compound & space group & theory & remark & result \\
\hline
LiB6C & Amm2 & DFT (r2SCAN) & - & square root of the per-axis mean-square displacement (MSD) of Li at 298 K 0.105 Å; square root of the per-axis mean-square displacement (MSD) of B at 298 K 0.056 Å; square root of the per-axis mean-square displacement (MSD) of C at 298 K 0.055 Å \\
Al$_4$SbAs$_3$ & P$\bar{4}$3m & DFT (r2SCAN) & signs depend on the cell's orientation & SHG coefficient d$_{14}$ -31.4 pm/V \\